DFT (PBEsol) predicts that BeZn2S2Se [P3m1] has a formation energy of -0.79 eV per atom.
HISS gives Br6 Cd1 Ge1 Li2 [R3, no. 146] (cell parameters taken from Li2CdSnBr6) a calculated band gap of 3.70 eV.
SevenNet-l3i5 (machine-learned potential) predicts that Si4 Ta1 Ti2 W1 [Pmm2, no. 25] has a bulk modulus of 151 GPa.
PET-MAD-S 1.6+D3(BJ) (machine-learned potential) gives Br3 F1 H2 Sc2 [P3m1, no. 156] a formation energy of -1.96 eV per atom.
DFT (PBEsol) gives Mn1 Pt1 Rh1 Sc1 [F-43m, no. 216] a net magnetic moment of 1.16 μB per atom.
MACE-MPA-0+D3(BJ) (machine-learned potential) predicts that Zn5SSe4 [R3m] has a volume of 22.1 Å³ per atom.
vdW-DF predicts that Ta2AlW6Ti3 [Imm2] (remark: doubtful: it includes the strain energy of another functional's geometry) has an energy of mixing from TaW2Ti and AlW2Ti in the Imm2 structure of 23.91 meV/atom.
MACE-MPA-0+D3(BJ) (machine-learned potential) predicts that Ag2 Cs3 I1 [P4/mmm, no. 123] has a volume of 43.7 Å³ per atom.
SCAN gives Al1 Ni7 [I4/mmm, no. 139] a density of states within about 0.2 eV of the Fermi level of 0.900 states/eV per atom, a spin polarisation near the Fermi level of -55.67 % and a largest spin moment on one atom of 0.742 μB.
rev-vdW-DF2 predicts that AlBN2 [Cm] (+0.75% biaxial strain in the (001) plane) has an energy relative to the unstrained cell of 1.542 meV/atom and a mean in-plane stress, positive in tension of 3.788 GPa.
DFT (PBEsol) gives NiAs-type BaO [P63/mmc] an elastic constant C33 of 172.2 GPa, an elastic constant C44 of 25.25 GPa, a Poisson's ratio (Hill average) of 0.326, a longitudinal speed of sound in a polycrystal of 4.266 km/s, a transverse speed of sound in a polycrystal of 2.166 km/s and an elastic Debye temperature of 266.9 K. Experiment gives BaO (rock salt, Fm-3m) a Poisson's ratio of 0.256 (single crystal, 298 K, Hill average from single-crystal constants, ultrasonic pulse), a longitudinal speed of sound of 4.523 km/s (298 K, adiabatic, Hill average of single-crystal constants, ultrasonic pulse), a transverse speed of sound of 2.43 km/s (polycrystal) and a Debye temperature of 297 K (296 K, from elastic constants, Hill average of single-crystal constants).
PBEsol+U predicts that Cd1 Se1 Te2 Zn2 [P2, no. 3] (+2.4% uniaxial strain parallel to [010]) (remark: doubtful: the gap is so narrow that the bands may be crossed or inverted) has a calculated smallest direct gap of 0.198 eV.